First-principles data

a-Ga-Zn-O (cation ratio Ga:Zn = 1:5), Zn atom (bonded to 4 O; to 3 O without the defect; 2.50 Å from the defect) at interstitial H (charge -1; as a hydroxyl; nearest metals Zn at 2.5 Å, Zn at 2.5 Å, Zn at 2.6 Å, Zn at 2.6 Å and Zn at 2.9 Å)
functional: HSE06 on r2SCAN geometries
remark: such values missed their lab check; a learned potential made the glass; it may ionize in a larger cell; metals trap two of the electrons, and in HSE06 such forms are almost never as stable as charge +1; includes a lasting rearrangement of the glass
⁶⁷Zn quadrupolar coupling constant C_Q: 19.7 MHz

a-In-Zn-O (cation ratio In:Zn = 1:3), Zn atom (bonded to 4 O; 2.50 Å from the defect) at an O vacancy (charge +2; the missing O was bonded to 2 In and 2 Zn; nearest metals Zn at 2.1 Å, Zn at 2.5 Å, In at 2.5 Å, Zn at 2.9 Å and In at 2.9 Å)
functional: HSE06 on r2SCAN geometries
remark: such values missed their lab check; a learned potential made the glass; includes a lasting rearrangement of the glass
⁶⁷Zn quadrupolar coupling constant C_Q: 38.1 MHz

a-Ga-Zn-O (cation ratio Ga:Zn = 1:1), Zn atom (bonded to 4 O at 1.91 to 1.99 Å), sample 7, generated by quenching, no defect introduced
functional: DFT-r2SCAN
remark: such values missed their lab check; a learned potential made the glass
⁶⁷Zn quadrupolar coupling constant C_Q: 19.0 MHz
η (EFG): 0.40

a-In-Zn-O (cation ratio In:Zn = 1:2), Zn atom (bonded to 4 O at 1.90 to 1.99 Å) (the lower in coupling of 2 such), sample 5, generated by quenching, no defect introduced
functional: DFT-r2SCAN
remark: such values missed their lab check; a learned potential made the glass
⁶⁷Zn quadrupolar coupling constant C_Q: 13.3 MHz
η (EFG): 0.38

amorphous Ga-Zn oxide (Ga:Zn = 1:2), Zn atom (bonded to 4 O at 1.91 to 2.06 Å) (the 3rd highest in coupling of 3 such), defect-free, quenched sample 4
functional: HSE06 on r2SCAN geometries
remark: such values missed their lab check; a learned potential made the glass
⁶⁷Zn quadrupolar coupling constant C_Q: -23.7 MHz

amorphous In-Ga-Zn oxide (In:Ga:Zn = 2:1:3), Zn atom (bonded to 4 O; 3.56 Å from the defect) at interstitial H (charge -1; as a hydroxyl; nearest metals Zn at 2.5 Å, Zn at 2.6 Å, In at 2.8 Å, Ga at 3.0 Å and In at 3.2 Å)
functional: DFT-r2SCAN
remark: such values missed their lab check; a learned potential made the glass; it may ionize in a larger cell; metals trap two of the electrons, and in HSE06 such forms are almost never as stable as charge +1; includes a lasting rearrangement of the glass; the sign means little, as η is near 1
⁶⁷Zn quadrupolar coupling constant C_Q: -11.7 MHz
η (EFG): 0.90

amorphous In-Zn oxide (In:Zn = 1:5), Zn atom (bonded to 4 O; 3.77 Å from the defect) at an O vacancy with one H 2.2 Å away (charge -1; as H on metal; the missing O was bonded to 4 Zn; the metals nearest to the vacant site are Zn at 1.6 Å, Zn at 1.6 Å, Zn at 1.9 Å, Zn at 2.3 Å and Zn at 3.4 Å)
functional: HSE06 on r2SCAN geometries
remark: such values missed their lab check; a learned potential made the glass; it may ionize in a larger cell; metals trap two of the electrons, and in HSE06 such forms are almost never as stable as charge +1; the sign means little, as η is near 1
⁶⁷Zn quadrupolar coupling constant C_Q: -25.6 MHz

amorphous mixed oxide of indium, gallium and zinc in the atomic proportions 1:3:6, Zn atom (bonded to 4 O; 3.91 Å from the defect) at an O vacancy holding two H (charge 0; as two H on metals; the missing O was bonded to 2 Ga and 1 Zn; nearest metals Ga at 1.8 Å, Ga at 1.9 Å, Zn at 2.5 Å, Ga at 2.6 Å and Zn at 3.2 Å)
functional: LAK on r2SCAN geometries
remark: such values missed their lab check; a learned potential made the glass
⁶⁷Zn quadrupolar coupling constant C_Q: -23.4 MHz

amorphous In-Zn oxide (In:Zn = 2:1), Zn atom (bonded to 5 O at 1.98 to 2.21 Å), defect-free, quenched sample 3
functional: HSE06 on r2SCAN geometries
remark: such values missed their lab check; a learned potential made the glass
⁶⁷Zn quadrupolar coupling constant C_Q: -12.6 MHz